DFT results

- HfO2 (Pca21), interstitial H next to interstitial O, in its lowest form at each charge: HSE06 hybrid DFT (remark: not checked against measurements) ΔE_form at ε_vol = -1.5% (hydrostatic), q = +1, E_F at VBM 176 meV, ΔE_form at ε_vol = +1.5% (hydrostatic), q = +1, E_F at VBM -182 meV, ΔE_form (-2% biaxial strain, (001) plane, q = +1, E_F at VBM) 187 meV, ΔE_form (+2% biaxial strain, (001) plane, q = +1, E_F at VBM) -176 meV, change in defect formation energy at -1% strain under uniaxial stress along [100], charge state +1, Fermi level at the VBM 55 meV, change in defect formation energy at +1% strain under uniaxial stress along [100], charge state +1, Fermi level at the VBM -53 meV
- gas-phase ion-pair process e⁻ + RhCl(OH) → RhCl⁺ + OH⁻ + e⁻: PBE0-D3(BJ)//ωB97X-D3(BJ) (remark: not checked against measurements) minimum energy thermochemically required for the reaction at 0 K 10.31 eV